{"compound": "Gd2Zn", "space_group": "I4/mmm, no. 139", "method": "r2SCAN", "formation energy [eV/atom]": -0.25}
{"compound": "HfZr3C2", "space_group": "R-3m, no. 166", "method": "r2SCAN", "formation energy [eV/atom]": -0.72}
{"compound": "Ta6Nb3Ru", "space_group": "P2_1/m, no. 11", "method": "r2SCAN", "formation energy [eV/atom]": -0.12}
{"compound": "KV5Se8", "space_group": "Cm, no. 8", "method": "r²SCAN+rVV10", "formation energy [eV/atom]": -1.08}
{"compound": "ZrNi4P2", "space_group": "P4_2/mnm, no. 136", "method": "r2SCAN", "formation energy [eV/atom]": -0.85}
{"compound": "Ta2CoSi2", "space_group": "C2/m, no. 12", "method": "LDA", "formation energy [eV/atom]": -0.69}
{"compound": "chalcopyrite-type CuPN2", "method": "HSE06+D3", "formation energy [eV/atom]": -0.34}
{"compound": "TlBiF4", "space_group": "P2_1/m, no. 11", "method": "r²SCAN+rVV10", "formation energy [eV/atom]": -2.43}
{"compound": "V2Sb", "space_group": "I4/mmm, no. 139", "method": "PBEsol", "formation energy [eV/atom]": -0.14}
{"compound": "Rb4BiAsI10O30", "space_group": "C2, no. 5", "method": "r²SCANh", "formation energy [eV/atom]": -0.66}
{"compound": "MgHgCd2Te4", "space_group": "I-42m, no. 121", "method": "r²SCANh", "formation energy [eV/atom]": -0.64}
{"compound": "HfV47N24", "space_group": "Cm, no. 8", "method": "r2SCAN", "formation energy [eV/atom]": -1.09}